| Crystal | Symmetry | Method | Remark | Formation energy [eV atom⁻¹] |
|---|---|---|---|---|
| Pb2HfZrO6 | P1, triclinic | PBEsol | - | -2.55 |
| LuMoO4Cl | P-1, triclinic | BEEF-vdW | - | -2.57 |
| Sc3VO4Br4 | Fmm2 | r²SCAN+D3(BJ)-ATM | - | -2.89 |
| Ta2WMo2C5 | P3m1 | r2SCAN | - | -0.24 |
| CuNCO | Cmcm | r²SCAN+rVV10 | doubtful: it includes the strain energy of another functional's geometry | 0.31 |
| Y3Ni2Au | P4/mmm | r2SCAN | - | -0.53 |
| ScAuO2 | P63/mmc | r2SCAN | - | -2.44 |
| ReIr3 | P6_3/mmc, hexagonal | AM05 | - | -0.15 |
| AuSbS2 | Pnma | SevenNet-0+D3(BJ) (machine-learned potential) | - | -0.19 |
| Ga3AlP3Sb | R3m, rhombohedral | PBEsol | - | -0.31 |
| B2 CoFe | Pm-3m | PBEsol | - | -0.03 |
| RbAlSbH | R3m, rhombohedral | RPA@r²SCAN | - | -0.47 |
| Zr3MoRu2 | P4/mmm, tetragonal | HSE06 | - | -0.54 |
| LaAgAu2 | I4/mmm, tetragonal | PET-OMat-S (machine-learned potential) | - | -0.60 |
| Nb5Ga | Cmmm, orthorhombic | r²SCAN+SOC | - | -0.15 |
| HfTiIr6 | Fm-3m | r²SCAN+rVV10 | - | -0.82 |
| HfSnSi2CGe3 | Cm, monoclinic | r²SCAN+SOC | - | 0.22 |
| TaZrCN | P6_3mc, hexagonal | PBEsol | - | -1.16 |
| LaZnAsN | R3m | SOGGA | - | -0.72 |
| Ag3Zn2Al | Cmmm, orthorhombic | r²SCAN+D3(BJ)-ATM+SOC | - | -0.03 |
| CuY3N | Pm-3m, cubic | r2SCAN | - | -0.74 |
| Mg2BrI3 | Pm, monoclinic | r²SCAN+D3(BJ) | - | -1.57 |
| InAl3N3As | R3m | r2SCAN | - | -0.66 |
| CaAl2Te4 | Cccm, orthorhombic | r2SCAN | - | -0.94 |